formula, system, functional, remark, result
"disordered RuO2 layer on Ru(0001), with 3.8 OH per nm² (a model of ruthenium's native oxide)", "reaction Ti(NMe2)4 → Ti(NMe2)3* + NMe2* (Ti(NMe2)4 = tetrakis(dimethylamido)titanium), 1.57 nm² cell, gas at 10 Pa", transition-state theory on optB88-vdW//r2SCAN+rVV10, "r2SCAN+rVV10 missed its lab check on sticking probabilities; includes a change of the surface's moments; includes a rearrangement of the surface; its electronic state is in doubt; one patch of a glass that a learned potential made; other bonds change too; the product can fall back, so it assumes a further step that takes 1 s; with estimated vibrations", "log10(net TOF / s⁻¹) at 150 °C, without competing reactions -7.2; log10(net TOF / s⁻¹) at 250 °C, without competing reactions -6.0; log10(net TOF / s⁻¹) at 350 °C, without competing reactions -5.1; log10(net TOF / s⁻¹) at 450 °C, without competing reactions -4.6"
bare (100) face of TiN, "reaction [C3H5O]* + Ru(EtCp)2 → EtCp* + [C3H5O]Ru(EtCp)* (Ru(EtCp)2 = bis(ethylcyclopentadienyl)ruthenium) at a full inhibitor layer of acetone (bound by acetone → C3H5O* + ½ H2; 3.4 per nm²), 1.78 nm² slab cell, gas phase at 10 Pa", transition-state theory on rev-vdW-DF2//r2SCAN+rVV10, "not checked against measurements; from a constrained structure, not a true saddle; the final products' energy is unknown; with estimated vibrations", "log10(net TOF / s⁻¹) at 150 °C, without competing reactions -52.3; log10(net TOF / s⁻¹) at 250 °C, without competing reactions -42.5; log10(net TOF / s⁻¹) at 350 °C, without competing reactions -35.8"
pristine Ru(0001), "reaction [C4H9N]H* + Ru(EtCp)2 → [C4H9N]Ru(EtCp)* + EtCpH (Ru(EtCp)2 = bis(ethylcyclopentadienyl)ruthenium) at a full inhibitor layer of butylamine (bound by BuNH2 → C4H10N* + ½ H2; 2.5 per nm²), 1.57 nm² slab cell, gas phase at 10 Pa", transition-state theory on rev-vdW-DF2//r2SCAN+rVV10, not checked against measurements; an unconfirmed saddle; the separated products may be too high; with estimated vibrations, "log10(net TOF / s⁻¹) at 150 °C, without competing reactions -23.2; log10(net TOF / s⁻¹) at 250 °C, without competing reactions -18.8; log10(net TOF / s⁻¹) at 350 °C, without competing reactions -16.0"
bare W(110), "reaction Hf(MeCp)2Me2 → C14H19Hf* + H* (by C-H scission; Hf(MeCp)2Me2 = dimethylbis(methylcyclopentadienyl)hafnium) at a full inhibitor layer of butanethiol (bound by BuSH → C4H9S* + ½ H2; 6.1 per nm²), less one molecule per cell,, 1.48 nm² cell, gas at 10 Pa", transition-state theory on optB88-vdW//r2SCAN+rVV10, "not checked against measurements; a product has no bond to the surface, and might desorb; assumes that the H is carried off; the reference layer relaxed to a lower form; with estimated vibrations", "log10(net TOF / s⁻¹) at 150 °C, without competing reactions -18.1; log10(net TOF / s⁻¹) at 250 °C, without competing reactions -15.3; log10(net TOF / s⁻¹) at 350 °C, without competing reactions -13.3"
amorphous SiO2 with 4.1 OH per nm², "reaction O-H* + Ru(acac)3 → O-Ru(acac)2* + Hacac (Ru(acac)3 = tris(acetylacetonato)ruthenium) at a full inhibitor layer of bis(dimethylamino)dimethylsilane (bound by SiMe2(NMe2)2 + H* → SiC4H12N* + C2H7N; 2.1 per nm²), less one molecule per cell,, 1.45 nm² cell, gas at 10 Pa", transition-state theory on r2SCAN+rVV10, not checked against measurements; one patch of a glass that a learned potential made; the reference layer relaxed to a lower form; the slab has a lower form; with estimated vibrations, "log10(net TOF / s⁻¹) at 150 °C, without competing reactions -7.3; log10(net TOF / s⁻¹) at 250 °C, without competing reactions -6.6"
"bare cubic TaN(100), distorted", "reaction [C6H6N]* + Hf(NMe2)4 → NMe2* + [C6H6N]Hf(NMe2)3* (Hf(NMe2)4 = tetrakis(dimethylamido)hafnium) at a full inhibitor layer of aniline (bound by aniline → C6H6N* + ½ H2; 3.9 per nm²), less one molecule per cell,, 1.54 nm² cell, gas at 10 Pa", transition-state theory on r2SCAN+rVV10, "not checked against measurements; an upper limit; from a constrained structure, not a true saddle; its electronic state is in doubt; the final products' energy is unknown; the ideal slab's distortion is peculiar to this cell; the true top may be higher; with estimated vibrations", "log10(net TOF / s⁻¹) at 150 °C, without competing reactions -28.1; log10(net TOF / s⁻¹) at 250 °C, without competing reactions -24.4; log10(net TOF / s⁻¹) at 350 °C, without competing reactions -21.9"
pristine Cu(111), "reaction [C6H6N]* + Ru(EtCp)(dmpd) → dmpd* + [C6H6N]Ru(EtCp) (Ru(EtCp)(dmpd) = (2,4-dimethylpentadienyl)(ethylcyclopentadienyl)ruthenium) at a full inhibitor layer of aniline (bound by aniline → C6H6N* + ½ H2; 5.4 per nm²), less one molecule per cell,, 1.48 nm² slab cell, gas phase at 10 Pa", transition-state theory on optB88-vdW//r2SCAN+rVV10, "not checked against measurements; a higher saddle may lie on the way; a surface atom is drawn up, over an unknown barrier; no saddle was found; the products lie above the transition state; with estimated vibrations", "log10(net TOF / s⁻¹) at 150 °C, without competing reactions -43.6; log10(net TOF / s⁻¹) at 250 °C, without competing reactions -34.9; log10(net TOF / s⁻¹) at 350 °C, without competing reactions -29.1"
H-terminated Si₀.₅Ge₀.₅(100)-(2×1) (one H per dimer atom), "reaction Si-H* + PH2(tBu) → Si-PH(tBu)* + H2 (PH2(tBu) = (tert-butyl)phosphine), 1.22 nm² slab cell, gas phase at 10 Pa", transition-state theory on rev-vdW-DF2//r2SCAN+rVV10, this method missed its lab check on sticking probabilities; one random arrangement of the alloy; with estimated vibrations, "log10(net TOF / s⁻¹) at 150 °C, without competing reactions -16.8; log10(net TOF / s⁻¹) at 250 °C, without competing reactions -13.6; log10(net TOF / s⁻¹) at 350 °C, without competing reactions -11.4; log10(net TOF / s⁻¹) at 450 °C, without competing reactions -9.8"
pristine Pt(111), "reaction Hf(NMe2)4 → Hf(NMe2)3* + NMe2* (Hf(NMe2)4 = tetrakis(dimethylamido)hafnium) at a full inhibitor layer of pyridine (bound by pyridine → C5H4N* + ½ H2; 4.2 per nm²), 1.67 nm² slab cell, gas phase at 10 Pa", transition-state theory on r2SCAN+rVV10, "not checked against measurements; from a constrained structure, not a true saddle; the final products' energy is unknown; with estimated vibrations", "log10(net TOF / s⁻¹) at 150 °C, without competing reactions -38.2; log10(net TOF / s⁻¹) at 250 °C, without competing reactions -32.4; log10(net TOF / s⁻¹) at 350 °C, without competing reactions -28.3"
hydroxylated (0001) face of hexagonal La₂O₃ at an areal OH density of 10.0 nm⁻², "reaction MoCl5 → MoCl4* + Cl* at a full inhibitor layer of butanethiol (bound by BuSH + OH* → C4H9S* + H2O; 5.8 per nm²), 1.20 nm² slab cell, gas phase at 10 Pa", transition-state theory on rev-vdW-DF2//r2SCAN+rVV10, "not checked against measurements; a structure isn't fully relaxed; a surface atom is drawn up, over an unknown barrier; from a constrained structure, not a true saddle; the final products' energy is unknown; the slab has a lower form; the surface has many forms, and lower ones may exist; with estimated vibrations", "log10(net TOF / s⁻¹) at 250 °C, without competing reactions -35.7; log10(net TOF / s⁻¹) at 400 °C, without competing reactions -28.1; log10(net TOF / s⁻¹) at 550 °C, without competing reactions -23.2"
amorphous HfO₂ film surface with an areal OH density of 6.7/nm², "reaction O-H* + Hf(NMe2)4 → O-Hf(NMe2)3* + HNMe2 (Hf(NMe2)4 = tetrakis(dimethylamido)hafnium) at a full inhibitor layer of bis(dimethylamino)dimethylsilane (bound by SiMe2(NMe2)2 + H* → SiC4H12N* + C2H7N; 1.7 per nm²), 1.19 nm² slab cell, gas phase at 10 Pa", transition-state theory on optB88-vdW//r2SCAN+rVV10, "not checked against measurements; from a constrained structure, not a true saddle; includes a rearrangement of the surface; one patch of a glass that a learned potential made; the top may be a constrained point on the way into the layer; with estimated vibrations", "log10(net TOF / s⁻¹) at 150 °C, without competing reactions -7.2; log10(net TOF / s⁻¹) at 250 °C, without competing reactions -7.1; log10(net TOF / s⁻¹) at 350 °C, without competing reactions -7.1"
amorphous TiO₂ film surface with an areal OH density of 4.1/nm², "reaction HfCl4 → HfCl4* (between the inhibitors) at a full inhibitor layer of trimethoxy(propyl)silane (bound by Si(nPr)(OMe)3 + H* → SiC5H13O2* + CH4O; 2.0 per nm²), 1.46 nm² slab cell, gas phase at 10 Pa", transition-state theory on rev-vdW-DF2//r2SCAN+rVV10, "not checked against measurements; from a constrained structure, not a true saddle; one patch of a glass that a learned potential made; the product can fall back, so it assumes a further step that takes 1 s; the top may be a constrained point on the way into the layer; with estimated vibrations", "log10(net TOF / s⁻¹) at 150 °C, without competing reactions 1.9; log10(net TOF / s⁻¹) at 250 °C, without competing reactions 1.1; log10(net TOF / s⁻¹) at 350 °C, without competing reactions -1.3"
clean C54-TiSi₂(001), "reaction C2H3O2* + H2O → AcOH + OH* at a full inhibitor layer of acetic acid (bound by AcOH → C2H3O2* + H*; 3.2 per nm²), 1.57 nm² slab cell, gas phase at 10 Pa", transition-state theory on r2SCAN+rVV10, this method missed its lab check on layers' densities and losses; includes a rearrangement of the surface; the loss may only thin the layer; the slab has a lower form, "log10(net TOF / s⁻¹) at 150 °C, without competing reactions -6.6; log10(net TOF / s⁻¹) at 250 °C, without competing reactions -4.3; log10(net TOF / s⁻¹) at 350 °C, without competing reactions -2.8; log10(net TOF / s⁻¹) at 450 °C, without competing reactions -1.7"
β-Si₃N₄(0001) with 6.0 × 10¹⁴ cm⁻² OH and 6.0 × 10¹⁴ cm⁻² NH, "reaction Mo(PhEt)2 → Mo(PhEt)* + PhEt (Mo(PhEt)2 = bis(ethylbenzene)molybdenum), 1.50 nm² slab cell, gas phase at 10 Pa", transition-state theory on HSE06-D3(BJ)//r2SCAN+rVV10, r2SCAN+rVV10 missed its lab check on sticking probabilities; a higher saddle may lie on the way; a lower path may exist; an upper limit; the final products' energy is unknown; the product isn't quite the equation's; the slab has a lower form; with estimated vibrations, "log10(net TOF / s⁻¹) at 150 °C, without competing reactions -18.3; log10(net TOF / s⁻¹) at 250 °C, without competing reactions -15.1; log10(net TOF / s⁻¹) at 350 °C, without competing reactions -12.9; log10(net TOF / s⁻¹) at 450 °C, without competing reactions -11.3"
"amorphous Si2N2O with 1.7 NH2, 3.4 OH and 3.4 NH per nm²", "reaction N-H* + Hf(MeCp)2Me(OMe) → N-Hf(MeCp)2Me* + MeOH (Hf(MeCp)2Me(OMe) = methoxo(methyl)bis(methylcyclopentadienyl)hafnium), 1.18 nm² cell, gas at 10 Pa", transition-state theory on rev-vdW-DF2//r2SCAN+rVV10, this method missed its lab check on sticking probabilities; its edge-sharing tetrahedra may be unusually reactive; one patch of a glass that a learned potential made; the slab has a lower form; with estimated vibrations, "log10(net TOF / s⁻¹) at 150 °C, without competing reactions -7.2; log10(net TOF / s⁻¹) at 250 °C, without competing reactions -6.6; log10(net TOF / s⁻¹) at 350 °C, without competing reactions -6.2; log10(net TOF / s⁻¹) at 450 °C, without competing reactions -5.8"
amorphous InGaZnO₄ film surface with an areal OH density of 6.9/nm², "reaction MoOCl4 → MoOCl3* + Cl*, 1.16 nm² slab cell, gas phase at 10 Pa", transition-state theory on optB88-vdW//r2SCAN+rVV10, "r2SCAN+rVV10 missed its lab check on sticking probabilities; a higher saddle may lie on the way; includes a rearrangement of the surface; one patch of a glass that a learned potential made; other bonds change too; the adsorbed molecule has a nearly broken bond; the product can fall back, so it assumes a further step that takes 1 s; the product may have a lower form; the slab has a lower form", "log10(net TOF / s⁻¹) at 150 °C, without competing reactions -1.2; log10(net TOF / s⁻¹) at 250 °C, without competing reactions -1.0; log10(net TOF / s⁻¹) at 350 °C, without competing reactions -0.9; log10(net TOF / s⁻¹) at 450 °C, without competing reactions -0.8"